Calculated properties

CrSnP₂O₈ [P2₁/m] / r2SCAN+U / electron density-of-states effective mass 0.66 mₑ / effective DOS Nc (T = 300 K) 1.3e+19 cm⁻³ / ΔE to next CB (same spin) 0.88 eV / DOS effective mass m*_DOS (holes) 34 mₑ / valence-band effective DOS at 300 K 5e+21 cm⁻³ / energy separation to the next valence band of the same spin 0.01 eV